Calculated properties

compound	symmetry	case	theory	remark	result
O8 Si1 Zr3	I-42m, #121	-	r2SCAN+rVV10	-	work of adhesion to Al(111) (r2SCAN+rVV10) 1.26 J/m²; adhesion-to-cohesion ratio for contact with aluminum (111) at the r²SCAN-rVV10 level 0.574
Ca2Ga2Se2S3	Pbca	(111) surface	r²SCAN	-	specific surface energy 0.44 J/m²
rhombohedral RbErO2(0001)/TiO2(100) (P42/mnm) interface	-	-	r2SCAN+rVV10 with HSE06 band edges	4f levels left out	valence band step from TiO2 to RbErO2 2.28 eV; conduction band step from TiO2 to RbErO2 4.00 eV
MoS2 on MoSTe	-	-	r2SCAN+rVV10 with HSE06 band edges	-	conduction band step from MoSTe to MoS2 -0.806 eV
Al1 Sn1 Ti6	P21/m, #11	-	r²SCAN	-	formation energy -0.31 eV/atom
Fm-3m VN(100) on Pnma PbBr2(100)	-	-	r2SCAN+rVV10	this method failed a lab check: work of separation	work of separation 0.599 J/m²
Fm-3m CaS(100) on F-43m ZnSe(100)	-	-	r2SCAN+rVV10	-	work of separation 0.808 J/m²; shortest interatomic distance across the interface 2.38 angstrom; dipole potential step across the interface -1.22 eV
P42/ncm AuI(001) on P3121 BaZnO2(01-12)	-	-	r2SCAN+rVV10	-	work of separation 0.362 J/m²; shortest interatomic distance across the interface 2.62 angstrom; dipole potential step across the interface 0.270 eV
Pnma Sb2S3(100) on I41/a CaMoO4(001)	-	-	r2SCAN+rVV10 with HSE06 band edges	-	valence band step from CaMoO4 to Sb2S3 2.59 eV; conduction band step from CaMoO4 to Sb2S3 -0.440 eV
hexagonal MgB2(0001) deposited on triclinic HfZrO4(001) [baddeleyite (001)]	-	-	r2SCAN+rVV10	-	shortest interatomic distance across the interface 1.48 angstrom; dipole potential step across the interface 1.25 eV
interface between a-Sc0.6B0.4O1.5 and GaN	-	-	r2SCAN with hybrid band edges	a learned potential made the glass; this method failed a lab check: barrier for electrons	conduction band offset (Sc0.6B0.4O1.5 minus GaN) 2.87 eV
Pnma GeS(001) on I-42d CuGaS2(110)	-	-	r2SCAN+rVV10 with HSE06 band edges	-	valence band step from CuGaS2 to GeS 0.197 eV; conduction band step from CuGaS2 to GeS -0.298 eV
cubic Ag(100) deposited on orthorhombic CaZrO3(010)	-	-	r2SCAN+rVV10	-	shortest interatomic distance across the interface 2.34 angstrom; dipole potential step across the interface 0.781 eV
P6222 TaGe2(10-10) on P6222 NbGe2(10-10), fit 2	-	-	r2SCAN+rVV10	-	work of separation 3.94 J/m²; shortest interatomic distance across the interface 2.66 angstrom; contact potential V_c -0.578 eV
hexagonal SrCuAs(10-12)/tetragonal MgAs4(101) interface	-	-	r2SCAN+rVV10 with HSE06 band edges	-	valence band step from MgAs4 to SrCuAs 0.724 eV; conduction band step from MgAs4 to SrCuAs -0.154 eV
interface of AlxGa1−xSb (x = 0.25) with AlxGa1−xSb (x = 0.6875), coherently strained to (001)-oriented InAs	-	-	HSE06+SOC	-	conduction band step from Al0.25Ga0.75Sb to Al0.6875Ga0.3125Sb 0.206 eV; valence band step from Al0.6875Ga0.3125Sb to Al0.25Ga0.75Sb 0.194 eV; calculated E_g(Al0.25Ga0.75Sb) 0.898 eV; calculated E_g(Al0.6875Ga0.3125Sb) 1.30 eV
hexagonal Ho(0001) deposited on tetragonal CdZnTe2(112) [zincblende (110)]	-	-	r2SCAN+rVV10	this method failed a lab check: work of separation	work of separation 1.90 J/m²
tetragonal Ba3TiS5(001) contacted by tetragonal Ta2B(001)	-	-	r2SCAN+rVV10 with HSE06 band edges	this method failed a lab check: a barrier's change between two metals on one substrate	n-type barrier height 0.262 eV; p-type barrier height 1.94 eV
P42/mnm MgH2(100) on Fd-3m Si(110), fit 2	-	-	r2SCAN+rVV10 with HSE06 band edges	-	valence band step from Si to MgH2 -2.92 eV; conduction band step from Si to MgH2 0.847 eV
Ir(111) on ZnO(10−10) (wurtzite structure)	-	-	r2SCAN+rVV10	this method failed a lab check: a work of adhesion's change between two substrates	work of separation 1.70 J/m²; work of adhesion (capped at twice the metal surface energy) 1.70 J/m²; contact angle θ 115 deg
hexagonal Mg(0001) deposited on cubic Ti3AlC(100)	-	-	r2SCAN+rVV10	-	work of separation 2.03 J/m²; shortest interatomic distance across the interface 2.19 angstrom; contact potential V_c -0.554 eV
W(100) (Im-3m) deposited on tetragonal RuIn3(001)	-	-	r2SCAN+rVV10	this method failed a lab check: work of separation	work of separation 4.04 J/m²
cubic Ni(100) deposited on cubic BaO(100)	-	-	r2SCAN+rVV10	-	shortest interatomic distance across the interface 1.94 angstrom; dipole potential step across the interface 2.89 eV
tetragonal CdGeAs2(100)/hexagonal LiO(0001) interface	-	-	r2SCAN+rVV10 with HSE06 band edges	-	valence band step from LiO to CdGeAs2 0.856 eV; conduction band step from LiO to CdGeAs2 -3.05 eV
hexagonal WSe2(0001) deposited on orthorhombic ScAlN2(100) [wurtzite (11-20)]	-	-	r2SCAN+rVV10	-	work of separation 0.510 J/m²; shortest interatomic distance across the interface 2.95 angstrom; dipole potential step across the interface 0.571 eV
1L-InSe/Ca2N	-	-	r2SCAN+rVV10	the sheet didn't stay whole	ideal work of separation (unrelaxed) 2.52 J/m²; interlayer spacing at the contact 2.41 angstrom; contact work function 3.59 eV; sheet-induced vacuum level shift 0.954 eV
I4/mmm TiAl3(112) on P-31m CaSb2O6(10-12)	-	-	r2SCAN+rVV10	-	shortest interatomic distance across the interface 1.67 angstrom; dipole potential step across the interface -0.368 eV
tetragonal WO3(001) contacted by cubic Al(100)	-	-	r2SCAN+rVV10 with HSE06 band edges	this method failed a lab check: a barrier's change between two metals on one substrate	n-type barrier height -0.856 eV; p-type barrier height 2.52 eV
tetragonal RuO2(100) deposited on tetragonal Si3Ge(112) [diamond structure (110)]	-	-	r2SCAN+rVV10	-	shortest interatomic distance across the interface 1.66 angstrom; dipole potential step across the interface 0.755 eV
Pnnm InS(010) on Fd-3m Ge(111)	-	-	r2SCAN+rVV10 with HSE06 band edges	-	valence band step from Ge to InS -0.684 eV; conduction band step from Ge to InS 0.533 eV
2D heterostructure HfS3/ZrSe3	-	-	r2SCAN+rVV10 with HSE06 band edges	-	conduction band step from ZrSe3 to HfS3 -0.0469 eV
cubic CsAu(110)/cubic Bi12GeO20(110) interface	-	-	r2SCAN+rVV10 with HSE06 band edges	-	valence band step from Bi12GeO20 to CsAu 1.38 eV; conduction band step from Bi12GeO20 to CsAu -0.922 eV